B33 ZrPd, after r2SCAN structural relaxation, unit cell with a < c < b
functional: HSE06 + Boltzmann transport with a constant relaxation time
remark: the same calculation in r2SCAN missed its lab check on Hall coefficients for a constant mean free path; the lattice has imaginary phonons at 295 K in one or more functionals
295 K ordinary Hall coeff. (low field, B along a, − for electrons, + for holes): -8.02 ×10⁻¹⁰ m³/C
295 K ordinary Hall coeff. (low field, B along b, − for electrons, + for holes): -0.543 ×10⁻¹⁰ m³/C
normal Hall coefficient at 295 K in a weak magnetic field parallel to c (negative for n-type conduction): -5.21 ×10⁻¹⁰ m³/C
orientationally averaged weak-field ordinary Hall coefficient at 295 K: -4.59 ×10⁻¹⁰ m³/C

bixbyite In2O3 (Ia-3), Zr on In's site next to interstitial O, charge +1, on the In site with 6 O at 2.13 to 2.23 Å
functional: r²SCAN
remark: such values missed their lab check
ΔE_B(O 1s) w.r.t. perfect bulk (initial-state approx., 1 atom, 1.0 Å from defect center): 2.18 eV
ΔE_B(O 1s) w.r.t. perfect bulk (initial-state approx., 1 atom, 1.5 Å from defect center): 2.66 eV
ΔE_B(O 1s) w.r.t. perfect bulk (initial-state approx., 1 atom, 2.1 Å from defect center): 0.37 eV
O 1s ΔBE (initial state, defective minus perfect crystal, 2-atom average at 2.3 Å from the defect center): 0.40 eV
ΔE_B(O 1s) w.r.t. perfect bulk (initial-state approx., 1 atom, 2.9 Å from defect center): 0.43 eV
ΔE_B(O 1s) w.r.t. perfect bulk (initial-state approx., 1 atom, 3.1 Å from defect center): 0.44 eV

gas-phase reaction InMe2Cl + NH3 → InMe2(NH2) + HCl
functional: ωB97M-V//PBE0-D3(BJ) in PySCF
remark: not checked against measurements
reaction enthalpy at 298 K: 116.6 kJ/mol

4H-silicon carbide (No. 186), yttrium substituting for silicon, 4H polytype, quasicubic silicon site, -1 charge state, defect density 1 × 10²⁰ cm⁻³, without phonon-electron scattering
functional: r2SCAN + T-matrix and Boltzmann transport
remark: this method missed its lab check on dopants that give free carriers; the defect's scattering is probably a little low
in-plane (⊥ c) lattice thermal conductivity at 300 K: 166 W/(m K)
phonon thermal conductivity parallel to the c-axis at T = 300 K: 142 W/(m K)

CO/β-Si3N4(0001) with 6.0 NH2 and 6.0 NH per nm², coverage 0.67 per nm², reacted: CH2NO (with NH2 from the surface, on Si)
functional: RPBE-D3//r2SCAN+rVV10
remark: not checked against measurements; other products may be lower
reactive chemisorption energy, gas-phase reference (negative = exothermic): -0.20 eV

amorphous In-Ga-Zn oxide (In:Ga:Zn = 1:4:1), O atom (bonded to 2 Ga and 2 Zn; 2.92 Å from the defect) at interstitial H (charge +1; as a hydroxyl; nearest metals Ga at 2.3 Å, Zn at 2.5 Å, Ga at 2.5 Å, Ga at 2.5 Å and Zn at 2.8 Å)
functional: r²SCAN
remark: such values missed their lab check; a learned potential made the glass
nuclear quadrupole coupling constant C_Q of ¹⁷O: -2.87 MHz
electric field gradient asymmetry parameter: 0.74

In-Ga-O in the amorphous phase (In:Ga at. ratio 3:1), Ga atom (bonded to 5 O at 1.89 to 2.18 Å), quenched sample no. 2, free of defects
functional: r²SCAN
remark: such values missed their lab check; a learned potential made the glass
C_Q (e²qQ/h) of ⁷¹Ga: -6.9 MHz
electric field gradient asymmetry parameter: 0.66

the gas-phase reaction MoCl6 → MoCl5 + Cl
functional: ωB97M(2)//PBE0-D3(BJ)
ΔH_diss(298 K) of the bond: 128.6 kJ/mol

tetragonal (P42/nmc) Hf0.5Zr0.5O2 with Sc on 6.25% of the cation sites and F on 3.12% of the anion sites, stress-free, one quasi-random Hf15Zr15Sc2O62F2 cell
functional: r2SCAN+rVV10
effective CN of O: 3.3
average first-shell bond length of O: 2.140 angstrom
effective CN of F: 2.4
average first-shell bond length of F: 2.162 angstrom

polar Pca2₁ ZrO2 with cation-site fractions of 3.12% Sr and 3.12% W, zero external stress, one Zr30SrWO64 SQS supercell, one domain, index 1 for the long axis and 3 for the polar axis, pointing along P relative to fluorite
functional: LDA
remark: not checked against measurements
C44: 83 GPa
C55: 88 GPa
C66: 123 GPa

cubic niobium (No. 229), silicon hopping between interstitial positions
functional: PBEsol on r2SCAN geometries
remark: the same calculation in r2SCAN missed its lab check
E_saddle,max − E_sub: 3.13 eV

CH2C(ads) → CH2(ads) + C(ads) on Ir(111)
functional: RPBE//rev-vdW-DF2
remark: not checked against measurements
reaction energy for separately adsorbed reactants and products: 0.77 eV

solid Ga2(dmae)2Cl4, molecular crystal, space group P21/c, 2 formula units per primitive cell
functional: r2SCAN+rVV10//rev-vdW-DF2
remark: the same calculation in rev-vdW-DF2 missed its lab check on differences between like compounds; melting and decomposition are ignored
log10(p_vap/Pa) at 25 °C: -9.0
log10(p_vap/Pa) at 175 °C: -0.5
log10(p_vap/Pa) at 225 °C: 1.2
log10(p_vap/Pa) at 275 °C: 2.6
T_sub at a vapor pressure of 1 Torr: 531 K

antipolar Pbca Hf0.5Zr0.5O2 co-doped with 6.25% Y and 6.25% Sc on the cation sublattice and charge-compensated by 3.12% vacancies on the O sublattice, zero stress, one Hf14Zr14Y2Sc2O62 special quasirandom structure (SQS)
functional: HSE06 on r2SCAN+rVV10 geometries
remark: not checked against measurements
computed VBM–CBM gap (counting any defect levels): 5.3 eV

Mo2C (Pbcn), Ni migration by the vacancy mechanism, on Mo's site, paired with a vacancy of Mo, axes a < c < b
functional: optB86b-vdW on r2SCAN geometries
remark: not checked against measurements; a lower path may be missing; activation energies built on it missed their lab check
diffusion barrier along [001]: 2.68 eV
upper bound on E_m for in-plane migration in (010): 2.81 eV
upper bound on the 3D migration barrier: 2.92 eV
energy of the highest solute–vacancy exchange transition state above the lowest-energy solute–vacancy pair: 1.55 eV

amorphous InGaZnO4, O atom (bonded to 1 In, 1 Ga and 1 Zn; 2.93 Å from the defect) at an O vacancy holding two H (charge 0; as two H on metals; the missing O was bonded to 2 Ga and 1 Zn; nearest metals Ga at 1.7 Å, Ga at 1.9 Å, Zn at 2.0 Å, Zn at 3.8 Å and In at 3.9 Å)
functional: LAK on r2SCAN geometries
remark: such values missed their lab check; a learned potential made the glass
nuclear quadrupole coupling constant C_Q of ¹⁷O: 4.82 MHz